Simulation summary

## gaseous NiF(iPr-amd), name: (N,N'-diisopropylacetamidinato)fluoronickel
G0W0@ωB97X-D3(BJ)//ωB97X-D3(BJ) results
remark: not checked against measurements
electron binding energy of occupied level 31, numbered downward from the highest with degenerate levels taken together: 14.9 eV
electron binding energy of occupied level 32, numbered downward from the highest with degenerate levels taken together: 15.1 eV
electron binding energy of occupied level 33, numbered downward from the highest with degenerate levels taken together: 15.2 eV
electron binding energy of occupied level 34, numbered downward from the highest with degenerate levels taken together: 15.4 eV
electron binding energy of occupied level 35, numbered downward from the highest with degenerate levels taken together: 15.6 eV
electron binding energy of occupied level 36, numbered downward from the highest with degenerate levels taken together: 15.7 eV

## gaseous Ru(EtCp)(dmpd), name: (2,4-dimethylpentadienyl)(ethylcyclopentadienyl)ruthenium (DER)
G0W0@ωB97X-D3(BJ)//ωB97X-D3(BJ) results
remark: not checked against measurements
electron binding energy of occupied level 31, numbered downward from the highest with degenerate levels taken together: 26.8 eV